Computed values

crystal & symmetry & system & method & remark & result \\
\hline
tetragonal Al3P2Sb & No. 119 & substitutional germanium on the aluminum site (GeAl) (next to 2 P and 2 Sb), sublattice concentration 1/15 & PBEsol & - & substitution energy 1.44 eV \\
tetragonal GdRuSi(100) & No. 129 & 10.4 Å slab & LDA & - & density of states N(E) averaged over approximately E_F ± 0.2 eV 0.946 states/eV per atom; spin polarization near the Fermi level -11.09 %; max. atomic spin moment m_s 6.957 Bohr magnetons \\
orthorhombic InGa6P2As5 & No. 44 & neutral arsenic vacancy (VAs) (site 1 of 5), 28-atom supercell & r²SCAN & - & computed width of the largest electronic gap close to E_F 0.357 eV; computed E_gap (HOMO-LUMO) 0.000 eV \\
rhombohedral InSnSb(11-20) & No. 160 & 6.3 Å slab & mBEEF & - & density of states N(E) averaged over approximately E_F ± 0.2 eV 0.184 states/eV per atom \\
tetragonal Ti2Co2Pd(101) & No. 127 & 7.9 Å slab & EAM (force field) & - & surface energy σ 1.61 J m⁻² \\
monoclinic ZrSnS2Te2 & No. 6 & ultrathin sheet, 3L & rVV10 & - & density of states N(E) averaged over approximately E_F ± 0.2 eV 0.296 states/eV per atom \\
triclinic KAgReBr5Cl & No. 1 & - & HSE06 & - & net magnetization 0.33 Bohr magnetons per atom \\
TeAsCl & - & neutral chlorine vacancy (VCl) in a sheet, 36-atom supercell & SCAN+rVV10 & doubtful & electron affinity 5.45 eV \\
triclinic ordered Ni2BiSbAs0.5P1.5 & No. 1 & - & PBEsol+DMFT & - & largest screened d-shell local moment in the paramagnetic phase 0.032 Bohr magnetons; instantaneous d-shell moment (maximum over sites) 1.022 Bohr magnetons; ratio of the quasiparticle effective mass to the band mass 1.102 \\
tetragonal Sc2ZrIr9 & No. 123 & neutral scandium vacancy (VSc), 24 atoms per supercell, pure elements as reference & PBEsol & - & formation energy 5.04 eV \\
orthorhombic ordered In0.4Ga0.6As0.2Sb0.8 & No. 44 & neutral gallium antisite on the indium site (GaIn) (next to 2 As and 2 Sb), 30-atom supercell & r²SCAN & - & mean outward NN displacement Δr around the defect -0.136 Å; displacement d_max of the most displaced host atom 0.139 Å \\
tetragonal Na2MgSnSe4 & No. 82 & - & HISS & - & computed band gap E_g 3.06 eV \\